Relaxed structures from a DFT study of these cases:
- tetrakis(dimethylamido)hafnium adsorbed on a full inhibitor layer of bis(dimethylamino)dimethylsilane (bound by SiMe2(NMe2)2 + H* → SiC4H12N* + C2H7N; 2.8 per nm²) on wurtzite CoO(0001) with 5.7 bridging OH per nm² (a model of cobalt's native oxide)
- the reaction O-[C4H12NSi]* + Hf(NMe2)4 → O-Hf(NMe2)3* + [C4H12NSi]NMe2 (Hf(NMe2)4 = tetrakis(dimethylamido)hafnium) at a full inhibitor layer of bis(dimethylamino)dimethylsilane (bound by SiMe2(NMe2)2 + H* → SiC4H12N* + C2H7N; 2.8 per nm²) on wurtzite CoO(0001) with 5.7 bridging OH per nm² (a model of cobalt's native oxide)
- the reaction O-H* + Hf(NMe2)4 → O-Hf(NMe2)3* + HNMe2 (Hf(NMe2)4 = tetrakis(dimethylamido)hafnium) at a full inhibitor layer of bis(dimethylamino)dimethylsilane (bound by SiMe2(NMe2)2 + H* → SiC4H12N* + C2H7N; 2.8 per nm²) on wurtzite CoO(0001) with 5.7 bridging OH per nm² (a model of cobalt's native oxide)
- tetrakis(dimethylamido)hafnium adsorbed on a full inhibitor layer of bis(dimethylamino)dimethylsilane (bound by SiMe2(NMe2)2 + H* → SiC4H12N* + C2H7N; 2.8 per nm²), less one molecule per cell, on wurtzite CoO(0001) with 5.7 bridging OH per nm² (a model of cobalt's native oxide)
- the reaction O-H* + Hf(NMe2)4 → O-Hf(NMe2)3* + HNMe2 (Hf(NMe2)4 = tetrakis(dimethylamido)hafnium) at a full inhibitor layer of bis(dimethylamino)dimethylsilane (bound by SiMe2(NMe2)2 + H* → SiC4H12N* + C2H7N; 2.8 per nm²), less one molecule per cell, on wurtzite CoO(0001) with 5.7 bridging OH per nm² (a model of cobalt's native oxide)
- the reaction O-[C4H12NSi]* + Hf(NMe2)4 → O-Hf(NMe2)3* + [C4H12NSi]NMe2 (Hf(NMe2)4 = tetrakis(dimethylamido)hafnium) at a full inhibitor layer of bis(dimethylamino)dimethylsilane (bound by SiMe2(NMe2)2 + H* → SiC4H12N* + C2H7N; 2.8 per nm²), less one molecule per cell, on wurtzite CoO(0001) with 5.7 bridging OH per nm² (a model of cobalt's native oxide)

They can include metastable forms and reference structures, such as a clean host or a free molecule. Learned potentials proposed many of the starting structures, and made any amorphous part.

A slab (C20Co48H73HfN7O56Si3), relaxed in r2SCAN+rVV10 with the first 40 atoms held:
208
Lattice="12.7368 0 0 -6.3684 11.0304 0 0 0 30" pbc="T T F"
H 1.754 0.906 6
H 8.122 0.905 6.001
H 0.161 3.662 6
H 6.529 3.664 6.001
H -1.429 6.42 6.001
H 4.937 6.42 6
H -3.023 9.176 6.001
H 3.343 9.177 6.001
O 1.616 0.841 6.953
O 7.983 0.842 6.953
O 4.662 0.851 7.036
O 11.029 0.853 7.035
O 0.023 3.599 6.952
O 3.07 3.609 7.035
O 6.391 3.6 6.953
O 9.437 3.61 7.036
O -1.568 6.356 6.953
O 1.477 6.366 7.035
O 4.799 6.357 6.953
O 7.845 6.368 7.035
O -3.161 9.113 6.953
O -0.115 9.124 7.035
O 3.206 9.114 6.953
O 6.253 9.125 7.036
Co -0.131 1.685 7.573
Co 6.237 1.686 7.574
Co -1.722 4.443 7.574
Co 4.645 4.444 7.575
Co -3.314 7.199 7.574
Co 3.053 7.201 7.575
Co -4.906 9.958 7.574
Co 1.461 9.959 7.574
Co 3.227 1.888 7.74
Co 9.595 1.89 7.74
Co 1.635 4.645 7.739
Co 8.002 4.647 7.74
Co 0.044 7.403 7.741
Co 6.411 7.405 7.74
Co -1.549 10.16 7.74
Co 4.818 10.162 7.739
O -0.049 1.839 9.514
O 6.348 1.83 9.501
O -1.653 4.609 9.512
O 4.71 4.576 9.524
O -3.253 7.345 9.522
O 3.147 7.34 9.517
O -4.833 10.129 9.513
O 1.541 10.084 9.521
O 3.215 1.87 9.7
O 9.587 1.873 9.698
O 1.631 4.62 9.703
O 7.989 4.631 9.703
O 0.033 7.373 9.703
O 6.393 7.385 9.708
O -1.56 10.117 9.702
O 4.797 10.138 9.698
Co 1.562 0.941 10.137
Co 7.95 0.91 10.118
Co -0.039 3.698 10.096
Co 6.339 3.681 10.096
Co 4.748 6.425 10.127
Co -1.631 6.455 10.127
Co -3.231 9.203 10.108
Co 3.157 9.187 10.134
Co 4.805 0.944 10.361
Co 11.157 0.945 10.406
Co 3.185 3.691 10.439
Co 9.564 3.705 10.413
Co 1.61 6.458 10.408
Co 7.96 6.457 10.429
Co 0.014 9.201 10.423
Co 6.378 9.23 10.402
O 7.954 0.809 12.027
O 6.32 3.565 12.009
O -0.072 3.656 12.012
O -1.637 6.431 12.05
O -3.28 9.136 12.03
O 1.571 0.92 12.065
O 4.779 6.327 12.057
O 3.177 9.085 12.056
O 4.808 0.929 12.321
O 11.156 0.907 12.377
O 3.154 3.67 12.444
O 9.564 3.68 12.386
O 1.602 6.45 12.384
O 7.923 6.402 12.431
O -0.013 9.18 12.422
O 6.388 9.228 12.382
Co 0.047 1.882 12.708
Co -3.161 7.363 12.74
Co 1.666 10.076 12.749
Co 6.454 1.803 12.756
Co 4.85 4.549 12.753
Co -1.555 4.646 12.75
Co 3.268 7.313 12.764
Co -4.719 10.172 12.79
Co -1.754 10.077 12.924
Co 9.435 1.746 13.046
Co 3.091 1.78 13.046
Co 7.812 4.461 13
Co 1.416 4.561 13.012
Co 6.242 7.311 12.964
Co 4.662 10.036 13.037
Co -0.138 7.306 13.079
O 7.811 2.525 14.062
O -0.225 5.463 14.079
O 4.674 8.083 14.088
O 3.036 10.858 14.09
O -3.346 11.019 14.07
O 1.21 2.75 14.225
O -1.89 8.194 14.175
O 6.201 5.098 14.261
H 7.698 2.793 14.998
H -0.178 5.236 15.025
H 4.635 7.941 15.037
H -0.154 9.954 15.047
H -3.035 10.836 14.978
H 2.919 10.816 15.042
H 11.25 1.338 15.091
H 10.929 3.08 15.055
H 3.801 3.329 15.176
H 5.188 2.24 15.293
H 8.108 7.415 15.353
H 2.285 4.945 15.45
H 8.653 5.242 15.45
H -4.668 9.17 15.511
C -1.295 2.283 15.61
Si 0.546 2.631 15.702
Si -2.35 8.324 15.726
C 4.703 3.107 15.756
Si 5.881 4.566 15.76
C -4.212 8.259 15.912
H 6.062 0.316 16.129
C -0.456 10.262 16.054
H 1.208 0.306 16.209
H 2.996 8.76 16.169
H 5.518 9.321 16.301
N -1.849 9.913 16.307
C 8.556 4.759 16.428
H -1.749 6.01 16.448
H 4.259 6.335 16.428
N 7.365 3.928 16.468
C 1.884 4.96 16.468
H 10.968 2.209 16.594
H 9.45 4.144 16.581
N 0.668 4.171 16.553
C 1.369 1.275 16.69
H 2.448 1.436 16.736
H 1.677 6.008 16.726
H -0.433 7.142 16.723
H 4.372 2.817 16.757
C 5.221 5.973 16.803
H 5.92 6.815 16.792
C -1.52 7.025 16.781
H 0.226 9.784 16.773
H 5.001 10.886 16.946
H -4.534 8.146 16.952
H 2.58 10.296 16.957
H 2.671 4.602 17.149
H 8.557 5.547 17.197
C 2.907 9.257 17.151
C 5.233 9.847 17.225
H 0.984 1.215 17.713
H 6.418 2.54 17.736
C 7.295 3.188 17.718
H 2.095 8.766 17.694
C -2.221 10.261 17.67
H 4.284 0.305 17.838
H 8.182 2.552 17.829
H -1.812 7.109 17.832
C 0.158 4.181 17.917
H 5.074 5.69 17.851
N 4.126 9.223 17.917
H 6.123 9.881 17.862
H -3.272 10.031 17.853
H -0.771 3.614 17.989
H -0.054 5.205 18.236
H -1.611 9.732 18.421
H 0.877 3.75 18.634
H 7.253 3.848 18.599
H 7.316 6.586 18.967
H 2.826 6.567 19.08
H 1.146 7.096 19.223
H 7.224 8.33 19.266
H 10.347 0.596 19.465
C 7.074 7.346 19.727
C 2.063 6.901 19.802
Hf 4.327 8.661 19.867
H 11.927 1.19 20.008
H 5.699 5.09 20.166
N 5.724 7.209 20.226
C 11.021 0.647 20.324
H 1.86 6.048 20.467
H 7.818 7.251 20.533
N 2.508 8.075 20.526
N 4.97 10.348 20.808
C 5.52 5.926 20.861
H 0.582 8.819 20.961
H 10.534 1.257 21.099
H 4.498 5.838 21.236
C 1.525 8.555 21.465
H 6.202 5.782 21.713
H -5.912 10.913 21.657
C 5.89 10.396 21.925
H 1.896 9.443 21.978
H 1.283 7.797 22.225
H 6.147 9.387 22.255
H 5.46 10.934 22.782

A slab (C20Co48H73HfN7O56Si3), relaxed in r2SCAN+rVV10 with the first 40 atoms held:
208
Lattice="12.7368 0 0 -6.3684 11.0304 0 0 0 30" pbc="T T F"
H 1.754 0.906 6
H 8.122 0.905 6.001
H 0.161 3.662 6
H 6.529 3.664 6.001
H -1.429 6.42 6.001
H 4.937 6.42 6
H -3.023 9.176 6.001
H 3.343 9.177 6.001
O 1.616 0.841 6.953
O 7.983 0.842 6.953
O 4.662 0.851 7.036
O 11.029 0.853 7.035
O 0.023 3.599 6.952
O 3.07 3.609 7.035
O 6.391 3.6 6.953
O 9.437 3.61 7.036
O -1.568 6.356 6.953
O 1.477 6.366 7.035
O 4.799 6.357 6.953
O 7.845 6.368 7.035
O -3.161 9.113 6.953
O -0.115 9.124 7.035
O 3.206 9.114 6.953
O 6.253 9.125 7.036
Co -0.131 1.685 7.573
Co 6.237 1.686 7.574
Co -1.722 4.443 7.574
Co 4.645 4.444 7.575
Co -3.314 7.199 7.574
Co 3.053 7.201 7.575
Co -4.906 9.958 7.574
Co 1.461 9.959 7.574
Co 3.227 1.888 7.74
Co 9.595 1.89 7.74
Co 1.635 4.645 7.739
Co 8.002 4.647 7.74
Co 0.044 7.403 7.741
Co 6.411 7.405 7.74
Co -1.549 10.16 7.74
Co 4.818 10.162 7.739
O -0.048 1.84 9.513
O 6.341 1.829 9.501
O -1.656 4.607 9.513
O 4.708 4.577 9.524
O -3.254 7.342 9.524
O 3.147 7.34 9.518
O -4.825 10.132 9.511
O 1.541 10.08 9.521
O 3.219 1.877 9.701
O 9.585 1.874 9.697
O 1.629 4.624 9.704
O 7.987 4.627 9.703
O 0.033 7.376 9.704
O 6.394 7.38 9.708
O -1.559 10.121 9.702
O 4.791 10.136 9.697
Co 1.568 0.946 10.132
Co 7.945 0.909 10.108
Co -0.04 3.7 10.094
Co 6.335 3.679 10.098
Co 4.746 6.424 10.13
Co -1.628 6.453 10.123
Co -3.227 9.201 10.107
Co 3.153 9.184 10.145
Co 4.802 0.945 10.372
Co 11.155 0.945 10.397
Co 3.183 3.697 10.446
Co 9.56 3.705 10.418
Co 7.959 6.45 10.43
Co 1.61 6.46 10.412
Co 0.012 9.203 10.427
Co 6.38 9.232 10.384
O 7.946 0.804 12.015
O 6.315 3.559 12.009
O -0.069 3.655 12.011
O -1.622 6.428 12.048
O -3.274 9.129 12.028
O 1.582 0.922 12.058
O 4.783 6.328 12.061
O 3.176 9.085 12.068
O 4.789 0.927 12.332
O 11.159 0.903 12.368
O 3.149 3.681 12.448
O 9.562 3.679 12.392
O 7.922 6.389 12.436
O 1.605 6.461 12.388
O -0.024 9.182 12.426
O 6.392 9.239 12.362
Co 6.445 1.791 12.749
Co 0.05 1.876 12.691
Co -1.551 4.646 12.749
Co -3.155 7.352 12.72
Co 4.853 4.549 12.765
Co 3.276 7.313 12.78
Co 1.657 10.074 12.752
Co -4.712 10.174 12.778
Co 6.25 7.329 12.929
Co -1.763 10.075 12.949
Co 9.428 1.741 13.032
Co 7.803 4.448 13.018
Co 1.412 4.568 13.013
Co 4.67 10.042 13.031
Co 3.075 1.787 13.067
Co -0.138 7.312 13.089
O 7.804 2.512 14.057
O -0.212 5.458 14.081
O 4.704 8.092 14.092
O 3.028 10.869 14.072
O -3.351 10.993 14.076
O 1.211 2.734 14.219
O -1.903 8.192 14.182
O 6.19 5.039 14.293
H 10.892 3.113 14.944
H 11.179 1.361 14.987
H 7.675 2.738 15.002
H -0.167 5.223 15.026
H 4.705 7.94 15.041
H -3.13 10.775 15.004
H 2.884 10.861 15.021
H 3.73 3.284 15.143
H 8.036 7.241 15.099
H 5.118 2.185 15.175
H -0.326 9.966 15.333
H -4.832 8.978 15.393
C 11.375 2.304 15.507
H 2.263 4.933 15.561
H 8.624 5.114 15.565
Si 0.481 2.601 15.664
C 4.639 3.024 15.695
C -4.354 8.056 15.743
Si -2.488 8.221 15.697
Si 5.828 4.474 15.769
H 2.832 8.597 15.753
H 1.046 0.244 16.127
H 5.134 9.859 16.208
C -0.749 10.229 16.309
H 5.699 0.286 16.427
H -1.845 5.902 16.355
H 4.206 6.244 16.441
N -2.138 9.799 16.404
H 10.874 2.239 16.477
N 7.282 3.805 16.514
C 8.47 4.641 16.539
C 1.221 1.193 16.642
N 0.603 4.115 16.559
C 1.854 4.852 16.573
H 2.047 9.92 16.625
H 2.303 1.313 16.734
H 4.321 2.671 16.68
C -1.667 6.908 16.742
H -0.583 7.061 16.743
H 8.017 7.841 16.749
H 9.355 4.032 16.753
C 5.155 5.863 16.829
H 5.862 6.698 16.844
C 2.575 8.959 16.761
H 1.688 5.87 16.95
H 10.524 0.065 17.02
H -0.124 9.763 17.086
H 2.62 4.393 17.216
H 1.863 8.254 17.199
C 4.65 10.121 17.163
H 8.422 5.436 17.301
H 0.798 1.117 17.648
N 3.72 9.112 17.622
H 6.284 2.401 17.726
C -2.645 10.037 17.748
C 7.148 3.065 17.759
H -2.013 6.936 17.779
H -3.703 9.782 17.813
H 8.037 2.445 17.927
H -0.951 3.592 17.886
C 0.016 4.097 17.892
H 4.982 5.56 17.867
H 5.45 10.277 17.899
H 3.823 0.067 18.009
H -0.148 5.12 18.246
H 6.916 8.433 18.462
H -2.097 9.46 18.513
H 0.661 3.591 18.627
H 7.04 3.724 18.636
H 8.603 0.015 19.093
H 7.439 6.928 19.23
H 0.403 7.095 19.412
C 7.024 7.93 19.426
H 2.06 5.199 19.641
Hf 3.924 8.581 19.566
H 9.592 1.274 19.85
H 0.934 8.718 19.878
C 9.055 0.33 20.039
N 2.437 7.253 19.977
H 7.774 8.484 20.012
C 1.053 7.653 20.104
N 5.753 7.871 20.103
H 3.689 5.582 20.208
C 2.634 5.858 20.306
N 3.566 10.334 20.557
H 8.236 0.562 20.739
H 0.664 7.488 21.121
H 2.322 5.631 21.338
H 6.207 6.232 21.371
C 5.852 7.273 21.418
H 11.145 0.635 21.674
C 4.19 10.742 21.796
H 4.873 7.256 21.915
H 6.542 7.826 22.073
H 4.872 9.97 22.161
H 3.448 10.935 22.586

A slab (C20Co48H73HfN7O56Si3), relaxed in r2SCAN+rVV10 with the first 40 atoms held:
208
Lattice="12.7368 0 0 -6.3684 11.0304 0 0 0 30" pbc="T T F"
H 1.754 0.906 6
H 8.122 0.905 6.001
H 0.161 3.662 6
H 6.529 3.664 6.001
H -1.429 6.42 6.001
H 4.937 6.42 6
H -3.023 9.176 6.001
H 3.343 9.177 6.001
O 1.616 0.841 6.953
O 7.983 0.842 6.953
O 4.662 0.851 7.036
O 11.029 0.853 7.035
O 0.023 3.599 6.952
O 3.07 3.609 7.035
O 6.391 3.6 6.953
O 9.437 3.61 7.036
O -1.568 6.356 6.953
O 1.477 6.366 7.035
O 4.799 6.357 6.953
O 7.845 6.368 7.035
O -3.161 9.113 6.953
O -0.115 9.124 7.035
O 3.206 9.114 6.953
O 6.253 9.125 7.036
Co -0.131 1.685 7.573
Co 6.237 1.686 7.574
Co -1.722 4.443 7.574
Co 4.645 4.444 7.575
Co -3.314 7.199 7.574
Co 3.053 7.201 7.575
Co -4.906 9.958 7.574
Co 1.461 9.959 7.574
Co 3.227 1.888 7.74
Co 9.595 1.89 7.74
Co 1.635 4.645 7.739
Co 8.002 4.647 7.74
Co 0.044 7.403 7.741
Co 6.411 7.405 7.74
Co -1.549 10.16 7.74
Co 4.818 10.162 7.739
O -0.047 1.83 9.515
O 6.349 1.822 9.501
O -1.65 4.602 9.512
O 4.712 4.57 9.523
O -3.25 7.339 9.523
O 3.147 7.332 9.518
O -4.827 10.122 9.514
O 1.543 10.077 9.52
O 3.216 1.865 9.701
O 9.589 1.865 9.698
O 1.63 4.615 9.703
O 7.991 4.624 9.703
O 0.032 7.369 9.704
O 6.394 7.378 9.708
O -1.559 10.113 9.702
O 4.799 10.131 9.699
Co 1.564 0.934 10.139
Co 7.951 0.903 10.118
Co -0.037 3.688 10.098
Co 6.34 3.673 10.095
Co -1.628 6.447 10.13
Co 4.749 6.419 10.129
Co -3.228 9.195 10.112
Co 3.158 9.18 10.135
Co 4.806 0.937 10.363
Co 11.158 0.937 10.408
Co 3.186 3.687 10.439
Co 9.566 3.698 10.412
Co 7.962 6.449 10.427
Co 1.609 6.451 10.409
Co 0.014 9.196 10.424
Co 6.382 9.224 10.4
O 7.957 0.805 12.026
O 6.319 3.56 12.007
O -0.07 3.65 12.013
O -3.274 9.133 12.034
O 1.571 0.914 12.066
O 4.78 6.323 12.058
O -1.637 6.426 12.053
O 3.178 9.084 12.056
O 4.81 0.926 12.323
O 11.161 0.898 12.382
O 3.152 3.668 12.444
O 9.567 3.671 12.385
O 1.601 6.448 12.386
O 7.928 6.396 12.43
O -0.014 9.178 12.422
O 6.394 9.221 12.38
Co 0.049 1.879 12.714
Co -3.159 7.362 12.743
Co 6.459 1.8 12.756
Co 4.849 4.544 12.754
Co -1.554 4.64 12.752
Co 3.268 7.311 12.764
Co 1.667 10.072 12.755
Co -4.715 10.166 12.794
Co -1.751 10.075 12.936
Co 9.437 1.74 13.046
Co 3.094 1.773 13.034
Co 7.814 4.454 12.992
Co 1.416 4.557 13.018
Co 6.246 7.308 12.959
Co 4.666 10.031 13.036
Co -0.138 7.304 13.079
O 7.815 2.518 14.062
O -0.22 5.452 14.078
O 4.675 8.084 14.083
O 3.031 10.851 14.09
O -3.342 11.011 14.071
O 1.205 2.744 14.229
O -1.888 8.193 14.181
O 6.199 5.091 14.255
H 7.695 2.79 14.996
H 10.927 3.064 15.05
H -0.175 5.224 15.023
H 4.632 7.943 15.032
H -3.053 10.827 14.986
H 2.903 10.816 15.041
H 11.249 1.323 15.098
H -0.189 9.973 15.121
H 3.795 3.316 15.173
H 5.186 2.232 15.282
H 8.091 7.38 15.298
H 8.651 5.221 15.435
H 2.284 4.929 15.456
H -4.699 9.132 15.471
C -1.3 2.271 15.612
Si 0.541 2.621 15.707
C 4.7 3.097 15.748
Si -2.379 8.302 15.726
Si 5.874 4.56 15.753
C -4.245 8.221 15.873
C -0.519 10.264 16.124
H 1.21 0.297 16.205
H 5.977 0.319 16.216
H 2.974 8.8 16.169
H 5.486 9.348 16.27
N -1.912 9.889 16.341
C 8.554 4.745 16.415
H -1.761 5.987 16.424
H 4.238 6.323 16.385
N 7.355 3.925 16.466
C 1.881 4.945 16.473
H 10.958 2.204 16.593
H 9.441 4.121 16.568
N 0.663 4.161 16.557
C 1.371 1.265 16.688
H 2.45 1.43 16.729
H 1.678 5.994 16.73
H -0.469 7.133 16.75
H 4.374 2.804 16.75
C 5.198 5.972 16.777
H 5.894 6.817 16.759
C -1.556 6.999 16.779
H -4.587 8.097 16.905
H 0.156 9.789 16.853
H 2.583 10.332 16.975
H 5.024 10.9 16.981
H 2.667 4.585 17.155
H 8.567 5.536 17.18
C 2.898 9.287 17.156
C 5.233 9.847 17.219
H 0.992 1.2 17.713
H 6.406 2.543 17.74
C 7.29 3.181 17.714
H 2.084 8.803 17.701
C -2.314 10.204 17.704
H 8.172 2.535 17.813
H 5.041 5.706 17.827
H -1.874 7.06 17.824
H 6.138 9.834 17.838
H 4.197 0.242 17.903
C 0.151 4.176 17.921
N 4.124 9.228 17.911
H -3.372 9.982 17.855
H -0.784 3.618 17.993
H -0.051 5.203 18.24
H -1.728 9.649 18.455
H 0.866 3.738 18.638
H 7.267 3.838 18.598
H 7.305 6.539 18.878
H 2.778 6.587 19.039
H 1.117 7.157 19.236
H 7.255 8.271 19.25
H 10.419 0.58 19.521
C 7.079 7.273 19.668
C 2.04 6.92 19.787
Hf 4.349 8.629 19.848
H 12.018 1.138 20.042
H 5.655 5.03 20.041
N 5.725 7.146 20.159
C 11.114 0.597 20.365
H 1.828 6.054 20.432
H 7.817 7.125 20.473
N 2.536 8.059 20.535
C 5.497 5.851 20.76
N 5.058 10.281 20.802
H 0.645 8.857 21.028
H 4.475 5.774 21.138
H 10.653 1.19 21.17
C 1.586 8.545 21.506
H 6.18 5.67 21.603
H -5.775 10.783 21.579
C 6.027 10.284 21.879
H 1.997 9.403 22.039
H 1.331 7.773 22.246
H 6.273 9.262 22.176
H 5.648 10.814 22.765

A slab (C12Co48H49N3O56Si3), relaxed in r2SCAN+rVV10 with the first 40 atoms held:
171
Lattice="12.7368 0 0 -6.3684 11.0304 0 0 0 27.5" pbc="T T F"
H 1.754 0.906 6
H 8.122 0.905 6.001
H 0.161 3.662 6
H 6.529 3.664 6.001
H -1.429 6.42 6.001
H 4.937 6.42 6
H -3.023 9.176 6.001
H 3.343 9.177 6.001
O 1.616 0.841 6.953
O 7.983 0.842 6.953
O 4.662 0.851 7.036
O 11.029 0.853 7.035
O 0.023 3.599 6.952
O 3.07 3.609 7.035
O 6.391 3.6 6.953
O 9.437 3.61 7.036
O -1.568 6.356 6.953
O 1.477 6.366 7.035
O 4.799 6.357 6.953
O 7.845 6.368 7.035
O -3.161 9.113 6.953
O -0.115 9.124 7.035
O 3.206 9.114 6.953
O 6.253 9.125 7.036
Co -0.131 1.685 7.573
Co 6.237 1.686 7.574
Co -1.722 4.443 7.574
Co 4.645 4.444 7.574
Co -3.314 7.199 7.574
Co 3.053 7.201 7.574
Co -4.906 9.958 7.574
Co 1.461 9.959 7.574
Co 3.227 1.888 7.74
Co 9.595 1.89 7.74
Co 1.635 4.645 7.739
Co 8.002 4.647 7.74
Co 0.044 7.403 7.741
Co 6.411 7.405 7.739
Co -1.549 10.16 7.74
Co 4.818 10.162 7.739
O -0.05 1.834 9.515
O 6.346 1.833 9.5
O -1.653 4.606 9.512
O 4.708 4.581 9.525
O -3.252 7.342 9.522
O 3.146 7.34 9.518
O -4.83 10.128 9.513
O 1.541 10.085 9.519
O 3.215 1.875 9.701
O 9.588 1.871 9.698
O 1.627 4.621 9.703
O 7.989 4.629 9.703
O 0.031 7.373 9.703
O 6.393 7.381 9.709
O -1.562 10.12 9.7
O 4.798 10.137 9.699
Co 1.563 0.941 10.136
Co 7.948 0.911 10.113
Co -0.04 3.693 10.096
Co 6.337 3.684 10.095
Co 4.746 6.428 10.136
Co -1.63 6.451 10.129
Co -3.23 9.199 10.106
Co 3.156 9.188 10.133
Co 4.804 0.946 10.361
Co 11.155 0.942 10.409
Co 3.182 3.696 10.441
Co 9.565 3.704 10.414
Co 1.609 6.458 10.41
Co 7.961 6.455 10.43
Co 0.012 9.202 10.419
Co 6.381 9.228 10.398
O 7.95 0.81 12.023
O -0.071 3.64 12.012
O 6.313 3.568 12.008
O -3.277 9.126 12.029
O 1.573 0.914 12.062
O 4.775 6.342 12.069
O -1.636 6.416 12.051
O 3.17 9.092 12.054
O 4.8 0.93 12.32
O 11.148 0.899 12.385
O 3.149 3.676 12.446
O 9.563 3.675 12.387
O 7.923 6.401 12.432
O 1.598 6.451 12.387
O -0.018 9.176 12.412
O 6.391 9.226 12.378
Co 6.448 1.803 12.747
Co 0.045 1.868 12.713
Co 4.845 4.559 12.75
Co -3.157 7.354 12.741
Co 1.656 10.077 12.749
Co -1.552 4.632 12.758
Co 3.259 7.326 12.773
Co -4.715 10.166 12.785
Co -1.757 10.073 12.918
Co 9.427 1.742 13.042
Co 3.084 1.783 13.049
Co 7.81 4.46 12.998
Co 1.407 4.556 13.01
Co 6.245 7.318 12.97
Co 4.66 10.036 13.038
Co -0.144 7.301 13.079
O 7.807 2.523 14.058
O -0.22 5.444 14.079
O 4.668 8.115 14.091
O 3.012 10.844 14.1
O -3.339 11.009 14.064
O 1.208 2.719 14.231
O -1.878 8.185 14.168
O 6.203 5.1 14.259
H 7.694 2.781 14.997
H -0.172 5.199 15.022
H 4.62 8.039 15.047
H -0.117 9.927 15.017
H -3.044 10.838 14.977
H 2.868 10.84 15.05
H 11.317 1.216 15.133
H 10.901 2.937 15.124
H 3.797 3.313 15.153
H 5.189 2.228 15.262
H 8.131 7.4 15.402
H -4.649 9.161 15.44
H 2.288 4.909 15.47
H 8.663 5.206 15.459
C 11.47 2.165 15.657
Si 0.56 2.589 15.716
C 4.7 3.091 15.73
Si 5.874 4.553 15.749
Si -2.331 8.318 15.723
C -4.196 8.281 15.906
C -0.395 10.227 16.032
H 6.132 0.279 16.115
H 1.24 0.281 16.268
N -1.787 9.89 16.307
C 8.542 4.743 16.444
H -1.772 5.986 16.399
H 4.261 6.329 16.382
N 7.349 3.912 16.472
N 0.649 4.144 16.545
C 1.881 4.911 16.486
H 9.431 4.13 16.631
C 1.418 1.263 16.714
H 2.499 1.417 16.734
H 11.029 2.053 16.652
H 4.371 2.791 16.728
H -0.449 7.093 16.731
H 0.303 9.735 16.732
H 1.691 5.956 16.763
C 5.202 5.954 16.794
H 5.918 6.782 16.808
C -1.538 6.988 16.763
H -4.523 8.24 16.949
H 2.658 4.527 17.164
H 8.526 5.546 17.197
H 1.058 1.233 17.746
H 6.388 2.524 17.728
C 7.249 3.193 17.733
C -2.138 10.247 17.674
H 4.387 0.29 17.835
H 5.012 5.656 17.829
H -1.851 7.05 17.809
H 8.146 2.583 17.888
H -0.856 3.671 17.943
C 0.111 4.175 17.899
H -3.191 10.038 17.868
H -0.042 5.209 18.22
H -1.531 9.71 18.42
H 0.782 3.694 18.629
H 7.156 3.866 18.6
